Computed values

Task: estimate the LAK on r2SCAN geometries result for an O atom (bonded to 3 In and 1 Zn; 3.01 Å from the defect) at an O vacancy holding one H (charge +1; as H on metal; the missing O was bonded to 3 In and 1 Zn; nearest metals In at 2.1 Å, In at 2.2 Å, Zn at 2.6 Å, In at 2.7 Å and Zn at 2.9 Å) in a-InGaZnO (In:Ga:Zn = 3:1:1) (remark: such values missed their lab check; a learned potential made the glass).
Answer: quadrupole coupling C_Q of ¹⁷O 2.78 MHz

Q: What does HSE06 on r2SCAN geometries give for an O atom (bonded to 2 In and 1 Ga; to 3 In and 1 Ga without the defect; 2.50 Å from the defect) at an O vacancy holding one H (charge -1; as H on metal; the missing O was bonded to 3 In and 1 Zn; nearest metals Zn at 1.7 Å, In at 1.9 Å, In at 2.0 Å, In at 2.4 Å and Ga at 3.7 Å) in amorphous In-Ga-Zn oxide (In:Ga:Zn = 2:1:1) (remark: such values missed their lab check; a learned potential made the glass; it may ionize in a larger cell; metals trap two of the electrons, and in HSE06 such forms are almost never as stable as charge +1)?
A: The quadrupole coupling C_Q of ¹⁷O is 5.01 MHz.

Task: estimate the r2SCAN result for an O atom (bonded to 1 In and 3 Zn at 1.96 to 2.16 Å) in amorphous In-Zn oxide (In:Zn = 1:5) (defect-free, quenched sample 4) (remark: such values missed their lab check; a learned potential made the glass).
Answer: quadrupole coupling C_Q of ¹⁷O -3.23 MHz and field-gradient asymmetry η 0.13

Q: What does HSE06 on r2SCAN geometries give for an O atom (bonded to 4 In and 1 Zn; 3.06 Å from the defect) at interstitial H (charge -1; as H on metal; nearest metals In at 1.9 Å, In at 1.9 Å, In at 2.5 Å, In at 3.1 Å and In at 3.4 Å) in In-Zn-O in the amorphous phase (In:Zn at. ratio 2:1) (remark: such values missed their lab check; a learned potential made the glass; the structure isn't a minimum in HSE06; usually not the lowest form at this charge; includes a lasting rearrangement of the glass)?
A: The quadrupole coupling C_Q of ¹⁷O is -1.56 MHz.

Task: estimate the r2SCAN result for an O atom (bonded to 1 In, 1 Ga and 1 Zn; to 1 In, 1 Ga and 2 Zn without the defect; 3.46 Å from the defect) at an O vacancy (charge +2; the missing O was bonded to 1 In and 2 Ga; nearest metals Ga at 1.8 Å, In at 2.4 Å, Ga at 2.7 Å, Ga at 3.2 Å and In at 3.6 Å) in amorphous In-Ga-Zn oxide (In:Ga:Zn = 1:1:2) (remark: such values missed their lab check; a learned potential made the glass).
Answer: quadrupole coupling C_Q of ¹⁷O 5.41 MHz and field-gradient asymmetry η 0.27

Q: What does LAK on r2SCAN geometries give for an O atom (bonded to 3 Ga; 3.62 Å from the defect) at interstitial H (charge -1; as a hydroxyl; nearest metals Ga at 2.4 Å, Ga at 2.5 Å, Ga at 2.7 Å, Ga at 3.3 Å and Ga at 3.3 Å) in a-Ga2O3 (remark: such values missed their lab check; a learned potential made the glass; metals trap two of the electrons; includes a lasting rearrangement of the glass)?
A: The quadrupole coupling C_Q of ¹⁷O is 6.30 MHz.

Q: What does HSE06 on r2SCAN geometries give for an O atom (bonded to 1 In and 2 Ga; 2.71 Å from the defect) at an O vacancy with one H 3.0 Å away (charge -1; as H on metal; the missing O was bonded to 2 Ga and 1 Zn; the metals nearest to the vacant site are Zn at 1.8 Å, In at 2.0 Å, In at 2.5 Å, Ga at 3.3 Å and Ga at 3.5 Å) in a-InGaZnO (In:Ga:Zn = 2:3:1) (remark: such values missed their lab check; a learned potential made the glass; metals trap two of the electrons, and in HSE06 such forms are almost never as stable as charge +1; includes a lasting rearrangement of the glass)?
A: The quadrupole coupling C_Q of ¹⁷O is 4.94 MHz.

Task: estimate the LAK on r2SCAN geometries result for an O atom (bonded to 1 In and 2 Ga; 2.94 Å from the defect) at an O vacancy with one H 2.2 Å away (charge -1; as H on metal; the missing O was bonded to 3 Ga; the metals nearest to the vacant site are Ga at 1.5 Å, Ga at 1.6 Å, Ga at 2.2 Å, In at 3.2 Å and Ga at 3.4 Å) in In-Ga-O in the amorphous phase (In:Ga at. ratio 1:5) (remark: such values missed their lab check; a learned potential made the glass; metals trap two of the electrons, and in HSE06 such forms are almost never as stable as charge +1; the sign means little, as η is near 1).
Answer: quadrupole coupling C_Q of ¹⁷O 4.95 MHz

Q: What does HSE06 on r2SCAN geometries give for an O atom (bonded to 1 Ga and 3 Zn; 3.81 Å from the defect) at interstitial H (charge +1; as a hydroxyl; nearest metals Zn at 2.5 Å, Ga at 2.5 Å, Zn at 2.5 Å, Zn at 2.6 Å and Zn at 2.7 Å) in Ga-Zn-O in the amorphous phase (Ga:Zn at. ratio 1:5) (remark: such values missed their lab check; a learned potential made the glass)?
A: The quadrupole coupling C_Q of ¹⁷O is -3.06 MHz.

Q: What does r2SCAN give for an O atom (bonded to 2 In and 2 Zn at 1.90 to 2.42 Å) in amorphous In-Ga-Zn oxide (In:Ga:Zn = 3:2:1) (defect-free, quenched sample 7) (remark: such values missed their lab check; a learned potential made the glass; the sign means little, as η is near 1)?
A: The quadrupole coupling C_Q of ¹⁷O is -2.42 MHz and the field-gradient asymmetry η is 0.96.

Q: What does r2SCAN give for an O atom (bonded to 1 In and 2 Ga at 1.86 to 2.10 Å) in In-Ga-O in the amorphous phase (In:Ga at. ratio 2:1) (defect-free, quenched sample 7) (remark: such values missed their lab check; a learned potential made the glass)?
A: The quadrupole coupling C_Q of ¹⁷O is 4.37 MHz and the field-gradient asymmetry η is 0.52.

Q: What does r2SCAN give for an O atom (bonded to 1 Ga and 2 Zn; 3.50 Å from the defect) at an O vacancy (charge +2; the missing O was bonded to 2 In and 1 Zn; nearest metals In at 2.2 Å, In at 2.3 Å, Zn at 2.5 Å, Zn at 2.9 Å and Ga at 3.5 Å) in amorphous In-Ga-Zn oxide (In:Ga:Zn = 2:1:2) (remark: such values missed their lab check; a learned potential made the glass)?
A: The quadrupole coupling C_Q of ¹⁷O is 4.16 MHz and the field-gradient asymmetry η is 0.25.

Q: What does HSE06 on r2SCAN geometries give for an O atom (bonded to 3 In and 1 Zn; 3.15 Å from the defect) at an O vacancy (charge +2; the missing O was bonded to 1 In and 2 Zn; nearest metals In at 2.2 Å, Zn at 2.3 Å, Zn at 2.5 Å, In at 3.2 Å and In at 3.7 Å) in In-Zn-O in the amorphous phase (In:Zn at. ratio 5:1) (remark: such values missed their lab check; a learned potential made the glass)?
A: The quadrupole coupling C_Q of ¹⁷O is 1.72 MHz.

Task: estimate the HSE06 on r2SCAN geometries result for an O atom (bonded to 2 Ga and 1 Zn; 2.36 Å from the defect) at an O vacancy holding two H (charge +2; as one H on metal and a hydroxyl; the missing O was bonded to 2 Ga and 1 Zn; nearest metals Ga at 1.7 Å, Ga at 1.9 Å, Zn at 2.3 Å, Zn at 2.7 Å and Ga at 3.4 Å) in Ga-Zn-O in the amorphous phase (Ga:Zn at. ratio 1:1) (remark: such values missed their lab check; a learned potential made the glass).
Answer: quadrupole coupling C_Q of ¹⁷O 4.74 MHz

Task: estimate the LAK on r2SCAN geometries result for an O atom (bonded to 4 In; to 3 In without the defect; 3.57 Å from the defect) at interstitial H (charge -1; as H on metal; nearest metals In at 1.8 Å, In at 2.1 Å, In at 2.3 Å, In at 2.8 Å and In at 3.5 Å) in amorphous In-Ga oxide (In:Ga = 3:1) (remark: such values missed their lab check; a learned potential made the glass; usually not the lowest form at this charge).
Answer: quadrupole coupling C_Q of ¹⁷O 2.48 MHz

Q: What does LAK on r2SCAN geometries give for an O atom (bonded to 2 Ga and 1 Zn; 2.86 Å from the defect) at interstitial H (charge -1; as a hydroxyl; nearest metals Ga at 2.3 Å, Ga at 2.4 Å, Ga at 2.4 Å, Zn at 2.7 Å and Ga at 3.1 Å) in Ga-Zn-O in the amorphous phase (Ga:Zn at. ratio 5:1) (remark: such values missed their lab check; a learned potential made the glass; metals trap two of the electrons; includes a lasting rearrangement of the glass)?
A: The quadrupole coupling C_Q of ¹⁷O is 5.11 MHz.

Q: What does r2SCAN give for an O atom (bonded to 3 Ga; 3.01 Å from the defect) at an O vacancy (charge 0; the missing O was bonded to 1 In, 1 Ga and 1 Zn; nearest metals In at 1.3 Å, Ga at 1.7 Å, Zn at 3.2 Å, In at 3.4 Å and Zn at 3.5 Å) in a-InGaZnO (In:Ga:Zn = 1:2:1) (remark: such values missed their lab check; a learned potential made the glass; includes a lasting rearrangement of the glass)?
A: The quadrupole coupling C_Q of ¹⁷O is 6.38 MHz and the field-gradient asymmetry η is 0.22.

Q: What does r2SCAN give for an O atom (bonded to 2 In and 1 Ga; 2.33 Å from the defect) at interstitial H (charge +1; as a hydroxyl; nearest metals Ga at 2.3 Å, Ga at 2.6 Å, In at 2.7 Å, Zn at 3.2 Å and In at 3.2 Å) in amorphous In-Ga-Zn oxide (In:Ga:Zn = 4:1:1) (remark: such values missed their lab check; a learned potential made the glass)?
A: The quadrupole coupling C_Q of ¹⁷O is 3.95 MHz and the field-gradient asymmetry η is 0.14.

Q: What does r2SCAN give for an O atom (bonded to 1 In, 1 Ga and 1 Zn; 3.94 Å from the defect) at an O vacancy holding one H (charge +1; as H on metal; the missing O was bonded to 3 In; nearest metals In at 2.1 Å, In at 2.3 Å, In at 2.5 Å, Zn at 3.4 Å and In at 3.5 Å) in a-InGaZnO (In:Ga:Zn = 5:1:6) (remark: such values missed their lab check; a learned potential made the glass)?
A: The quadrupole coupling C_Q of ¹⁷O is 2.69 MHz and the field-gradient asymmetry η is 0.81.

Q: What does r2SCAN give for an O atom (bonded to 2 Ga and 2 Zn; to 1 Ga and 2 Zn without the defect; 3.21 Å from the defect) at interstitial H (charge -1; as a hydroxyl; nearest metals Zn at 2.2 Å, Zn at 2.4 Å, Ga at 2.4 Å, Zn at 2.7 Å and Zn at 2.8 Å) in amorphous In-Ga-Zn oxide (In:Ga:Zn = 1:3:6) (remark: such values missed their lab check; a learned potential made the glass; metals trap two of the electrons, and in HSE06 such forms are almost never as stable as charge +1; includes a lasting rearrangement of the glass)?
A: The quadrupole coupling C_Q of ¹⁷O is 1.41 MHz and the field-gradient asymmetry η is 0.62.

Q: What does LAK on r2SCAN geometries give for an O atom (bonded to 3 In and 1 Zn; 2.74 Å from the defect) at an O vacancy holding one H (charge -1; as H on metal; the missing O was bonded to 1 In, 1 Ga and 1 Zn; nearest metals Zn at 1.5 Å, In at 2.1 Å, Ga at 2.5 Å, Zn at 3.3 Å and Zn at 3.4 Å) in a-InGaZnO (In:Ga:Zn = 5:1:3) (remark: such values missed their lab check; a learned potential made the glass; it may ionize in a larger cell; metals trap two of the electrons, and in HSE06 such forms are almost never as stable as charge +1)?
A: The quadrupole coupling C_Q of ¹⁷O is 1.96 MHz.

Q: What does LAK on r2SCAN geometries give for an O atom (bonded to 2 Ga and 1 Zn; 4.00 Å from the defect) at interstitial H (charge -1; as H on metal; nearest metals Zn at 1.6 Å, Zn at 1.7 Å, Ga at 3.0 Å, Ga at 3.1 Å and Zn at 3.6 Å) in a-InGaZnO (In:Ga:Zn = 1:1:4) (remark: such values missed their lab check; a learned potential made the glass; usually not the lowest form at this charge)?
A: The quadrupole coupling C_Q of ¹⁷O is 5.17 MHz.

Task: estimate the r2SCAN result for an O atom (bonded to 2 Ga and 1 Zn; 2.48 Å from the defect) at an O vacancy holding one H (charge -1; as H on metal; the missing O was bonded to 2 Ga and 1 Zn; nearest metals Ga at 1.5 Å, Ga at 1.7 Å, Zn at 2.3 Å, Ga at 3.2 Å and Ga at 3.3 Å) in amorphous In-Ga-Zn oxide (In:Ga:Zn = 1:3:2) (remark: such values missed their lab check; a learned potential made the glass; metals trap two of the electrons, and in HSE06 such forms are almost never as stable as charge +1).
Answer: quadrupole coupling C_Q of ¹⁷O 5.04 MHz and field-gradient asymmetry η 0.35

Task: estimate the HSE06 on r2SCAN geometries result for an O atom (bonded to 2 In and 2 Zn; 2.97 Å from the defect) at an O vacancy (charge +2; the missing O was bonded to 2 In and 2 Zn; nearest metals Zn at 2.1 Å, Zn at 2.3 Å, In at 2.4 Å, In at 2.4 Å and Zn at 2.8 Å) in amorphous In-Zn oxide (In:Zn = 1:2) (remark: such values missed their lab check; a learned potential made the glass; includes a lasting rearrangement of the glass).
Answer: quadrupole coupling C_Q of ¹⁷O -2.33 MHz